Compound	Symmetry	System	Functional	Remark	E_form [eV]
TaWMoN3	Pmn21	neutral vacancy on the tantalum sublattice, 24-atom cell, from the pure elements	DFT-PBEsol	-	1.08
Sc3InN4	Pmmm	neutral vacancy on the indium sublattice, 32-atom cell, from the pure elements	DFT-PBEsol	doubtful: it includes the strain energy of another functional's geometry	4.60